crystal  system  method  remark  result
reaction InFBr⁺(g) → InBr⁺(g) + F(g)  -  ωB97M-V//ωB97X-D3(BJ)  not checked against measurements  dissociation energy D_0 3.68 eV
hydroxylated α-cristobalite SiO2(101) (single silanols, 4.9 OH/nm²)  C atom (in C12H16HfN; bonded to 3 C and Hf; one of 2 alike) of the adsorbed product of the step O-Hf(MeCp)2(OMe)* + NH3 → O-Hf(MeCp)2(NH2)* + MeOH (earlier: Hf(MeCp)2Me(OMe) binds at O-H and loses Me as CH4), surface concentration Γ = 0.61 nm⁻²  HSE06 ΔSCF on r²SCAN+rVV10 geometries  its lab check passed, but had no case like this; the product may have lower forms  C 1s core-electron binding energy (CEBE) from the adsorbate-free substrate's vacuum level on a scale anchored to one measured line 290.55 eV
1,3-dimethylimidazol-2-ylidene adsorbed on Si0.5Ge0.5(100)-(2×1), with one H on each dimer atom  undissociated, 0.82 molecules/nm²  ωB97M-V//r²SCAN+rVV10  not checked against measurements; one random arrangement of the alloy; at best metastable, as a reacted form is lower in r2SCAN+rVV10; a bond of the surface opens  energy of adsorption, negative when adsorption is favorable -0.77 eV
non-crystalline InGaZnO4  O atom (neighbours Zn at 2.00 Å (which has 4 O), In at 2.15 Å (6 O), In at 2.16 Å (6 O), In at 2.20 Å (6 O)), defect-free, melt-quenched sample 2  r²SCAN ΔSCF  not checked against measurements; a learned potential made the glass  ΔE_B(O 1s) with respect to the pristine-film O average -0.28 eV
Cl interstitial in an amorphous In-Zn mixed oxide (In:Zn = 5:1 by moles of metal)  charge -1, as a chloride ion, with Cl bonded to Zn at 2.41 Å, Zn at 2.42 Å, In at 2.83 Å  DFT-r2SCAN  a learned potential made the glass  highest harmonic wavenumber of the defect with the host atoms frozen 240 cm⁻¹; Bader charge q_Bader of that Cl -0.69 e
the gas-phase dissociative ionization e⁻ + SiHBrI → SiHBr + I⁺ + 2 e⁻  -  ωB97M-V//ωB97X-D3(BJ)  not checked against measurements  reaction threshold energy from thermochemistry at 0 K 12.03 eV
solid HfCl4  chain structure, space group P2/c, 2 formula units per primitive cell  rev-vdW-DF2  -  volumetric mass density 3.934 g/cm³; lattice parameter along the unique axis 7.348 Å; frequency of the lowest optical mode at the Γ point 41 cm⁻¹
hydrogenated amorphous silicon carbide (SiC:H) with 42% H (modelled as Si40C44H60)  reaction Si-Si + H2 → Si-H + H-Si of one molecule with one Si-Si bond, at one 2.29 Å bond picked for a low transition state, with the attacked Si bonded to 2 C and 2 Si, and the leaving Si to 1 H, 2 C and 1 Si at angles of 94°, 107° and 116° to the bond, with the molecule beside it, before it reacts  r²SCAN+rVV10  the glass is a bond-switching model  Bader atomic charge Q of the attacked silicon centre 1.64 e; Bader charge on the leaving Si atom 1.65 e; Bader charge of the molecule-derived attacking H -0.02 e; atoms-in-molecules (AIM) net charge of the transferred hydrogen 0.01 e
amorphous In-Ga oxide (In:Ga = 3:1)  O atom (bonded to 2 In and 1 Ga; 3.85 Å from the defect) at an O vacancy (charge +2; the missing O was bonded to 1 In and 2 Ga; nearest metals Ga at 2.1 Å, In at 2.3 Å, Ga at 2.8 Å, In at 3.4 Å and Ga at 3.4 Å)  LAK on r²SCAN geometries  such values missed their lab check; a learned potential made the glass; includes a lasting rearrangement of the glass  ¹⁷O NMR quadrupolar coupling parameter C_Q 4.83 MHz
second transition state for Si–O bond cleavage in SiF3-OSi(OH)F2 (SiO2 cluster model) by H3PO4 in aqueous solution  3 further explicit waters, etchant at 1 mol/L, associative path; at this point: Si-O forms  ωB97M-V/SMD//B3LYP-D4  -  Wiberg bond index of the Si–O bond to the leaving group 0.63; intrinsic atomic orbital partial charge on the central silicon atom 2.02 e; IAO charge q(O) of the leaving atom -1.02 e; Wiberg index for the partially formed Si-O bond 0.06
wurtzite GaN with Mg on 8.33% of the cation sites and Zr on 8.33% of the cation sites  stress-free, one quasi-random Ga40Mg4Zr4N48 cell, single domain  DFT (LDA)  the same calculation in r2SCAN+rVV10 missed its lab check  d33 5.8 pm/V; d31 -2.6 pm/V; d15 -3.9 pm/V; d33,f of a substrate-clamped film along the c axis 4.06 pm/V
interstitial Ru in amorphous WN  inserted into the largest voids, then relaxed, average over sites  RPBE on r²SCAN geometries  the same calculation in r2SCAN missed its lab check; a learned potential made the glass; single hops understate the barrier to diffusion  minimum single-hop barrier 1.38 eV; saddle-point energy of the lowest-barrier hop relative to bulk Ru 2.37 eV
gas-phase reaction Ge(nPr)4 → Ge(nPr)3 + nPr  -  a collision-limit estimate on ωB97M(2)//PBE0-D3(BJ)  not checked against measurements  upper limit of log10 k∞ (k∞ in s⁻¹) at 200 °C -15.2; upper limit of log10 k∞ (k∞ in s⁻¹) at 300 °C -8.7; upper limit of log10 k∞ (k∞ in s⁻¹) at 400 °C -4.2
gaseous AlF(OH)2  name: fluorodihydroxoaluminium  ωB97X-D3(BJ)  -  internuclear separation R(Al–F) 1.649 Å; centre-to-ligand Al–O distance 1.688 Å; smallest fluorine–aluminum–oxygen angle 118 deg; θ_max(F–Al–O) 121 deg; angle O-Al-O 121 deg
NH3(ads) → NH2(ads) + H(ads) on acetylacetonate-covered Ru(0001) (1.9 ligands/nm²)  1.59 nm² cell, acac: acetylacetonate  r²SCAN+rVV10//rev-vdW-DF2  not checked against measurements  reaction energy E_rxn, non-interacting separate adsorbates 0.28 eV
single In atom adsorbed on Co(0001)  -  RPBE  the same calculation in r2SCAN+rVV10 missed its lab check on metal adatoms  energy change on adsorbing an isolated atom on the surface (negative if bound) -2.412 eV